- GaSb, platinum incorporated on the gallium sublattice: r2SCAN+rVV10 with HSE06 band edges (remark: a charge may not be stable; a further charge may be stable) lowest stable charge -2 e
- V_Mo in the near-interface region of amorphous SiO₂ on a MoS₂ monolayer, z = 3.1 Å into the ML MoS₂ from interface 1, site with 6 S nearest neighbours: HSE06+D3(BJ) (remark: one site in one model; this method missed its lab check) isotropic Mo-95 hyperfine coupling of the atom with the most spin (charge state +1) 15.4 MHz
- Al(CH₃)₃ on Al/Ni-terminated NiAl(110) with 3.2 preadsorbed PF₃ per nm², slab cell with a surface area of 0.94 nm²: RPBE//rev-vdW-DF2 (remark: the same calculation in rev-vdW-DF2 missed its lab check on clean surfaces; it may split as it lands) adsorption energy (negative if bound) 1.26 eV, change in adsorption energy from the clean surface (positive if weaker) 1.21 eV
- initially bare α-MoO3(010), after adsorbing 10.8 HBr per nm², 1.29 nm² cell: HSE06//r2SCAN+rVV10 (remark: a rebuilt layer, which a real surface needn't reach; the slab may be too thin) highest occupied level of the slab's upper half (relative to vacuum) -7.67 eV, lowest unoccupied level of the slab's upper half (relative to vacuum) -6.17 eV
- SiO₂/GaN system (polar GaN orientations), O vacancy with added 2 F (charge 0; 0.9 Å into the amorphous SiO2 from the interface at the Ga face (0001) of GaN; nearest its centre are F at 1.1 Å, F at 1.5 Å and Si at 2.0 Å) in a stack: PBEsol on HSE06 geometries (remark: atoms' shifts narrowly missed their lab check; one small model of the interface) initial-state Si 2p binding-energy shift caused by the defect (one atom 3.6 Å from the defect's centre) 0.08 eV, initial-state O 1s binding-energy shift caused by the defect (one atom 3.8 Å from the defect's centre) -0.11 eV, initial-state N 1s binding-energy shift caused by the defect (one atom 3.9 Å from the defect's centre) -0.45 eV, initial-state O 1s binding-energy shift caused by the defect (one atom 3.9 Å from the defect's centre) 0.00 eV, initial-state Si 2p binding-energy shift caused by the defect (one atom 4.4 Å from the defect's centre) 0.05 eV, initial-state Ga 2p binding-energy shift caused by the defect (one atom 4.8 Å from the defect's centre) -0.15 eV
- a single Cr adatom at an A step (with a square microfacet) of Cu(111): transition-state theory on PBEsol with r2SCAN+rVV10's prefactor (remark: the same calculation in r2SCAN+rVV10 missed its lab check on barriers) rate per path of hopping along the step's foot (25 °C) 3e+08 s⁻¹, rate per path of hopping along the step's foot (100 °C) 1.9e+09 s⁻¹, rate per path of hopping along the step's foot (250 °C) 1.6e+10 s⁻¹, rate per path of hopping along the step's foot (400 °C) 5.1e+10 s⁻¹
- non-crystalline Ti₄₈Si₁₂C₄₀, structure obtained by quenching the liquid: r2SCAN on PBEsol geometries (remark: some light atoms bonded to each other; a learned potential made the glass) density of states at the Fermi level 0.43 states/(eV atom)
- polar orthorhombic HfO₂ in Pca2₁, pair made of silicon incorporated on the hafnium sublattice and magnesium incorporated on the hafnium sublattice, charge -1, spin 1/2, about C1 symmetry, nucleus: Hf with 7 O at 2.03 to 2.44 Å, 2.44 Å from the atom with the most spin: PBEsol on HSE06 geometries (remark: this charge is never the stable one; the electron may be partly the host's own; the isotropic part lacks core polarization) isotropic ¹⁷⁷Hf hyperfine coupling a -4.50 MHz, axial ¹⁷⁷Hf hyperfine coupling b (A∥ = a + 2b) -0.12 MHz
- cleavage of the Si–Si bond in the Si cluster model Si(SiH₃)(OH)₂-SiH₃ by aqueous F⁻, A-type (associative) path, +1 explicit H2O, 1 M etchant: DLPNO-CCSD(T)/CBS//B3LYP-D4 plus ωB97M-V/SMD solvation (remark: this method missed its lab check; the change with temperature is unreliable; with so few waters the barrier may be far off) log10 of the Eyring rate per bond in s⁻¹ (80 °C, 1 mol/L of etchant) 9.6
- amorphous Ga-Zn mixed oxide with a molar Ga-to-Zn ratio of 1:2, O atom (neighbours Zn at 1.81 Å (which has 3 O), Ga at 1.86 Å (4 O), Zn at 1.99 Å (4 O); 2.44 Å from the defect) at an O vacancy (charge +2; the missing O was bonded to 1 Ga and 3 Zn; nearest metals Ga at 2.1 Å, Zn at 2.4 Å, Zn at 2.4 Å, Zn at 2.6 Å and Zn at 3.3 Å), broadening of 1 eV, energy axis shifted so the ZnO peak matches experiment: LAK with a full core hole on r2SCAN geometries (remark: not checked against measurements; a learned potential made the glass; includes a lasting rearrangement of the glass) peak cross-section of the O K-edge absorption (1st of 3 peaks) 0.98 Mb, peak cross-section of the O K-edge absorption (2nd of 3 peaks) 0.40 Mb, peak cross-section of the O K-edge absorption (3rd of 3 peaks) 0.33 Mb
- gaseous TaCl(OMe), name: chloro(methoxo)tantalum: binary-encounter-Bethe (BEB) theory on G0W0 levels//ωB97X-D3(BJ) (remark: not checked against measurements; a ground state's spin is unsure; spin-contaminated) total electron-impact ionization cross section at 50 eV 13.7 Å², total electron-impact ionization cross section at 70 eV 14.1 Å², total electron-impact ionization cross section at 100 eV 13.5 Å², total electron-impact ionization cross section at 200 eV 10.6 Å², total electron-impact ionization cross section at 500 eV 6.16 Å², total electron-impact ionization cross section at 1000 eV 3.72 Å²
- polar orthorhombic (Pca21) HfO2 with In on 6.25% of the cation sites and compensating vacancies on 1.56% of the O sites, clamped to the polar phase's (001) plane at -2% biaxial strain, in its own lowest orientation, one quasi-random Hf30In2O63 cell: r2SCAN meta-GGA (remark: not checked against measurements) energy relative to the polar Pca21 film -24.6 meV per formula unit
- atomic O adsorbed on Mo(110) precovered with 1.1 PhMe per nm², slab cell with a surface area of 1.75 nm²: optB88-vdW//rev-vdW-DF2 (remark: the same calculation in rev-vdW-DF2 missed its lab check on clean surfaces; the clean surface's cell may differ in width) change in adsorption energy from the clean surface (positive if weaker) 0.00 eV
- a Si vacancy near the interface of SiO2 on Si0.75Ge0.25(110) strained to Si, 2.9 Å into the Si0.75Ge0.25 from interface 1, at a site bonded to 2 Ge + 2 Si, Fermi level at the VBM of Si0.75Ge0.25, against Si: HSE06 hybrid DFT (remark: one site in one model; the carrier is trapped on other atoms nearby; not checked against measurements) formation energy (charge -1) 3.64 eV
- amorphous In-Ga-Zn-O (In:Ga:Zn = 1:3:6), metal with a share of the trapped electrons at an O vacancy holding one H (charge -1; with two electrons trapped on metals): r2SCAN ΔSCF (remark: not checked against measurements; a learned potential made the glass; most sites may ionize in a larger cell; some sites aren't minima in HSE06; some sites include a lasting rearrangement of the glass; most sites are probably less stable than at charge +1) scatter (1σ) of the core-level In 3d binding-energy shift (over 8 sites where that is In) 0.30 eV
- sinoite (Si₂N₂O), interstitial chromium (Crᵢ) diffusion, path: the lowest for long-range travel along one line, charge +2: r2SCAN meta-GGA (remark: a rival form or path lies close; the supercell may bias an open shell's anisotropy; not checked against measurements) slope of the migration barrier with tensile biaxial strain in the (001) plane -30 meV/%, slope of the migration barrier with tensile strain under uniaxial stress along [100] -9 meV/%
- the gas-phase abstraction InF3 + GeH3 → InF2 + GeH3F: ωB97M-V//ωB97X-D3(BJ) reaction enthalpy at 298 K -103.9 kJ/mol, Gibbs energy of reaction at 100 °C and 1 bar -105.7 kJ/mol, Gibbs energy of reaction at 200 °C and 1 bar -106.1 kJ/mol, Gibbs energy of reaction at 300 °C and 1 bar -106.5 kJ/mol, Gibbs energy of reaction at 400 °C and 1 bar -106.8 kJ/mol
- the reaction Al(C2H5)3* → Al(C2H5)2* + C2H5* on Al-terminated γ-TiAl(110) precovered with 2.9 CH3CH(CH3)O per nm², 1.37 nm² cell: harmonic transition-state theory on rev-vdW-DF2 (remark: this method missed its lab check on clean surfaces' barriers; the saddle has no imaginary mode on a rigid slab; any barrier to entering the layer is left out; may be too fast, as any rise to the separated fragments isn't counted) log10 of the reaction probability per collision from the gas (300 °C, if the layer doesn't block it) -0.5
- antiferrodistortive SrTiO₃, technetium incorporated on the titanium sublattice, charge +1, spin 1, about C1 symmetry, nucleus: O with 1 Tc at 1.93 Å, 1 Ti at 2.04 Å and 2 Sr at 2.69 Å, 1.93 Å from the atom with the most spin: HSE06 hybrid DFT (remark: some of the distortion may be the host's own) principal ¹⁷O hyperfine value (smallest in size) 3.87 MHz, principal ¹⁷O hyperfine value (middle in size) 6.82 MHz, principal ¹⁷O hyperfine value (largest in size) -13.5 MHz, core-polarization part of the isotropic ¹⁷O hyperfine coupling 3.20 MHz
- glassy MgSiO₃, reaction Mg-O + H2 → Mg-H + H-O of one molecule with one Mg-O bond, reacting bond 2.02 Å, picked for a low product, attacked Mg CN(O) = 5, leaving O CN = 1 Si + 2 Mg, angles to the bond 91°/137°: transition-state theory on r2SCAN+rVV10 (remark: not checked against measurements; a learned potential made the glass; other bonds change too; no tunnelling or back reaction) log10 of the prefactor in s⁻¹ (including the zero-point term, 25 °C) 12.2, log10 of the prefactor in s⁻¹ (including the zero-point term, 400 °C) 12.1, log10 of the prefactor in s⁻¹ (including the zero-point term, 900 °C) 12.0
- GaN (space group P63mc) doped with 2.7×10²¹ cm⁻³ As (6.25% of the N sublattice), periodic dopants in the neutral charge state, lattice vectors of the r2SCAN-relaxed undoped host, spin-orbit effects omitted: r2SCAN meta-GGA (remark: not checked against measurements; the valence band edge is ill-defined) calculated mean energy of the As p level in the gap (above the valence band edge) 0.52 eV, calculated bottom of the As p level in the gap (above the valence band edge) -0.11 eV, calculated top of the As p level in the gap (above the valence band edge) 1.18 eV, filling of the As p level in the gap 100 %, share on As of the As p level in the gap 29 %
- CH3F adsorbed on Ir(100): RPBE//rev-vdW-DF2 (remark: the same calculation in rev-vdW-DF2 missed its lab check) adsorption energy (negative if bound) 0.13 eV, formation energy (against CH4(g), HF(g) and H2(g)) 1.34 eV
- θ-CuAl₂(101) (Al/Cu termination) with an OH adlayer, slab cell with a surface area of 1.41 nm²: rev-vdW-DF2 (remark: the surface itself rearranges; at best metastable in rev-vdW-DF2; may be far too high, as forms that rebuild the surface were set aside) work function (12.1 per nm²) 3.20 eV, mean Bader charge per adsorbate (12.1 per nm²) -0.88 e
- anatase TiO₂, pair made of nitrogen incorporated on the oxygen sublattice and nitrogen incorporated on the oxygen sublattice, charge +1, spin 1/2, about Cs symmetry, nucleus: N with 1 N at 1.31 Å and 3 Ti at 2.05 to 2.23 Å, part of the defect and with the most spin: DD-PBE0 on HSE06 geometries (remark: this charge is never the stable one) isotropic ¹⁴N hyperfine coupling a 8.23 MHz, axial ¹⁴N hyperfine coupling b (A∥ = a + 2b) 17.8 MHz, quadrupole coupling eQVzz/h of ¹⁴N -2.21 MHz, net spin on the atom (in its Voronoi cell) 0.361 electrons